Within r2SCAN+rVV10, the band of the antisymmetric deformation of CH3 bonded to N (12 modes per cell) at the reacting site after the step O-H* + Hf(NMe2)4 → O-Hf(NMe2)3* + HNMe2 on Si0.5Ge0.5(100), with OH on each dimer's Si and H on its Ge, on alternate sides of the row (1.2 nm² cell) (remark: one random arrangement of the alloy; the product may have lower forms) is found to have a harmonic vibrational frequency (intensity-weighted average) of 1476 cm⁻¹ and a harmonic frequency with H replaced by D of 1062 cm⁻¹.
Within optB88-vdW//rev-vdW-DF2, MoBr4 adsorbed on Si-terminated tetragonal MoSi2(112) precovered with 4.0 N(CH3)2 per nm² (1.24 nm² cell) (remark: the same calculation in rev-vdW-DF2 missed its lab check on clean surfaces; an adsorbed state may be short-lived; it may split as it lands; it binds differently on the clean surface) is found to have a weakening of adsorption relative to the clean surface (positive if weaker) of 2.22 eV.
Within optB86b-vdW on r2SCAN geometries, Mn migration by the vacancy mechanism in Ti2AlN in P63/mmc (on Al's site, paired with a vacancy of Al) (remark: not checked against measurements; activation energies built on it missed their lab check) is found to have an activation energy for migration within the (001) plane of 0.74 eV and a maximum saddle-point energy of the dopant-moving jumps, with the lowest dopant–vacancy pair as zero of 0.67 eV.
Within r2SCAN+rVV10, the reaction S(g) → S(surface) on initially clean Rh(100) after adsorption of 13.9 S atoms per nm² (1.15 nm² slab cell) (remark: this method missed its lab check; a rebuilt layer, which a real surface needn't reach; its electronic state is in doubt; r2SCAN+rVV10's magnetism here may be an artefact) is found to have a mean reaction energy between zero coverage and this coverage of -4.90 eV.
the C-site vacancy in the interface region of SiO2 on a 4H-SiC(11-20) substrate (site coordinated to 4 Si in the 4H-SiC layer, at a distance of 2.3 Å from interface 1) was studied in HSE06 (remark: one site in one model; the carrier is trapped on other atoms nearby; involves a charge that breaks a bond of the interface's own; this method missed its lab check), where its effective correlation energy U_eff at charge state +1 equals 1.05 eV, its effective correlation energy U_eff at charge state 0 equals 1.03 eV and its effective correlation energy U_eff at charge state -1 equals 0.76 eV.
The Ta interstitial in β-Si3N4 in P6_3/m (net spin moment: 2 μB for charge +1, 1 μB for charge 0) was studied in HSE06 (remark: such values missed their lab check), where its 0 K emission peak width (FWHM) for capture of a CBM electron by the +1 charge state equals 0.51 eV and its emission FWHM at 0 K for hole capture in charge state 0 equals 0.53 eV.
A recoiling Te atom in Sb2Te3 (tetradymite structure, bonded to 6 Sb, 140-atom cell at 0 K, at r2SCAN+rVV10's lattice, kicked along [0.09 0.91 -1 -0.23], 41° from pointing at a bonded neighbour, on a line that passes 0.9 Å from the Te atom 4.3 Å ahead, one trajectory after a recoil of 17.2 eV) was studied in r2SCAN molecular dynamics, where its instantaneous KE of the primary recoil (t = 885.48 fs) equals 0.13 eV and its instantaneous KE of the primary recoil (t = 1320.48 fs) equals 0.14 eV.
Within HSEsol, the complex formed by a substitutional Zn impurity at the Sn site and a substitutional Nb impurity at the Sn site in cassiterite (SnO2) (ground-state configuration in each charge state) (remark: the supercell may bias an open shell's anisotropy; not checked against measurements) is found to have a rate of change of formation energy with (001) in-plane biaxial tensile strain at charge 0 of -35 meV/% and a strain derivative of the defect formation energy under uniaxial tension along [100], charge state 0 of -7 meV/%.
the aqueous cleavage of the Ge-O bond of Ge(OH)3-OGe(OH)3 (a cluster model of GeO2) by HF2⁻ (no further explicit waters, etchant at 1 mol/L, associative path) was studied in ωB97M-V/SMD//B3LYP-D4 (remark: this method missed its lab check; the vibrations don't confirm a saddle; with so few waters the separated reactants lie too high, so the etchant seems too reactive), where its electronic energy of TS2 (Ge-O bond cleavage and H transfer) relative to the separated reactants equals -38.3 kJ/mol.
Within DD-RSH-CAM, Nb on Y's site in YAG (Y3Al5O12) in Ia-3d is found to have a highest thermodynamically stable charge state of 2 e.
Within HSE06 on r2SCAN geometries, a Zn atom (with a share of the trapped electrons; neighbours O at 1.95, 1.96 and 2.07 Å; nearest metal Zn at 2.45 Å; 1.98 Å from the defect) at an O vacancy holding one H (charge -1; as H on metal; the missing O was bonded to 1 Ga and 3 Zn; nearest metals Zn at 1.7 Å, Ga at 1.9 Å, Zn at 1.9 Å, Zn at 2.0 Å and Zn at 3.5 Å) in amorphous gallium zinc oxide with an atomic Ga:Zn ratio of 1:2 (remark: such values missed their lab check; a learned potential made the glass; it may ionize in a larger cell; metals trap two of the electrons, and in HSE06 such forms are almost never as stable as charge +1) is found to have a zinc-67 quadrupolar coupling C_Q of 18.6 MHz and a quadrupole asymmetry parameter η of 0.43.
Within r2SCAN, an O atom (bonded to 3 In and 1 Zn at 2.05 to 2.25 Å) in amorphous oxide with a metal composition of In:Ga:Zn = 4:1:1 (pristine structure from quench run 6) (remark: such values missed their lab check; a learned potential made the glass) is found to have a ¹⁷O quadrupolar coupling constant C_Q of 3.10 MHz and a quadrupole asymmetry parameter η of 0.17.
an isolated Cl atom on free-standing 1L h-BN with a hexagonal six-atom pore whose 6 rim atoms are each bonded to one H (translocation transition state) was studied in r2SCAN+rVV10 (remark: within the noise), where its harmonic vib. freq. of the guest (3rd highest, fixed host) equals 69 cm⁻¹.
A Zn atom (bonded to 4 O; 3.19 Å from the defect) at an O vacancy holding one H (charge +1; as H on metal; the missing O was bonded to 2 In and 1 Ga; nearest metals In at 1.9 Å, In at 2.1 Å, Ga at 2.8 Å, Zn at 3.3 Å and Ga at 3.4 Å) in amorphous In-Ga-Zn oxide (In:Ga:Zn = 1:3:2) was studied in r2SCAN (remark: such values missed their lab check; a learned potential made the glass), where its zinc-67 quadrupolar coupling C_Q equals 29.4 MHz and its quadrupole asymmetry parameter η equals 0.69.
Within PBEsol + harmonic transition-state theory on rescaled r2SCAN geometries and vibrations, H interstitial migration in HfB2 in P6/mmm (tunneling neglected, along the fastest diffusion direction, which lies in the (001) plane) (remark: not checked against measurements) is found to have a log10 of the diffusion coefficient in m²/s at 100 °C of -14.3, a log10 of the diffusion coefficient in m²/s at 400 °C of -11.0, a log10 of the diffusion coefficient in m²/s at 800 °C of -9.4, an effective activation energy of diffusivity, −k_B d(ln D)/d(1/T), at 400 °C of 0.55 eV and a log10 of the diffusion pre-exponential factor D_0 (m²/s) at 400 °C of -6.8.
Al(dmap)Cl adsorbed on Al-terminated NiAl(100) (dmap: 1-dimethylamino-2-propoxide) was studied in rev-vdW-DF2, where its adsorbate net charge from Bader charge analysis equals -0.87 e, its ΔΦ upon adsorption (1 adsorbate per 1.0 nm²) equals -1.67 eV and its upper end of the adsorbate's harmonic vibrational spectrum equals 3049 cm⁻¹.